Simulation summary

Within r²SCAN+rVV10, PdCu3(111) (Pm-3m) on top of Ti6O(0001) (P-31c) is found to have a work of separation of 4.33 J/m², a shortest distance across of 2.46 Å and a contact potential of 0.30 eV.

Within r²SCAN+rVV10, Fm-3m MnS(100) on Pnma Rb2ZnCl4(001) is found to have a work of separation of 0.31 J/m², a shortest distance across of 2.81 Å and an interface dipole of 1.08 eV.